{"compound": "Li2CaMgF6", "space_group": "R-3", "method": "DFT (r2SCAN)", "net magnetic moment [μB/atom]": 0.00}
{"compound": "LiAlAsCl7", "space_group": "P63mc", "method": "DFT (r2SCAN)", "net magnetic moment [μB/atom]": 0.00}
{"compound": "Na4MoO5", "space_group": "C2/m", "method": "r2SCAN+rVV10", "net magnetic moment [μB/atom]": 0.00}
{"compound": "Rb2AgAuBr6", "space_group": "C2/m", "method": "HSEsol", "net magnetic moment [μB/atom]": 0.00}
{"compound": "Ba3Dy4O9", "space_group": "P-62c", "method": "DFT (r2SCAN)", "remark": "4f moments left out", "net magnetic moment [μB/atom]": 0.00}
{"compound": "LiCoPdF6", "space_group": "R3", "method": "r2SCAN+U", "net magnetic moment [μB/atom]": 0.22}
{"compound": "FeHf(BO3)2", "space_group": "P-1", "method": "DFT-PBE", "net magnetic moment [μB/atom]": 0.00}
{"compound": "K2ZnF4", "space_group": "Fd-3m", "method": "DFT (r2SCAN)", "net magnetic moment [μB/atom]": 0.00}
{"compound": "KBa2CuO3", "space_group": "P4/mmm", "method": "DFT-PBE", "net magnetic moment [μB/atom]": 0.00}
{"compound": "AuTcF7", "space_group": "P-1", "method": "r2SCAN+rVV10", "net magnetic moment [μB/atom]": 0.00}
{"compound": "Zr9O", "space_group": "P-1", "method": "DFT (r2SCAN)", "net magnetic moment [μB/atom]": 0.00}
{"compound": "MnCoGe", "space_group": "Ima2", "method": "DFT (r2SCAN)", "net magnetic moment [μB/atom]": 1.45, "observed": "MnCoGe (TiNiSi type, Pnma): saturation moment per atom 1.38 μB (approximate)"}
{"compound": "U2OsB6", "space_group": "Pbam", "method": "DFT (r2SCAN)", "net magnetic moment [μB/atom]": 0.00}
{"compound": "SiHBr3", "space_group": "P212121", "method": "r2SCAN+D4", "net magnetic moment [μB/atom]": 0.00}
{"compound": "KSiF5·H2O", "space_group": "Cm", "method": "r2SCAN+rVV10", "net magnetic moment [μB/atom]": 0.00}
{"compound": "EuCo2P2", "space_group": "I4/mmm", "method": "DFT (r2SCAN)", "net magnetic moment [μB/atom]": 1.63}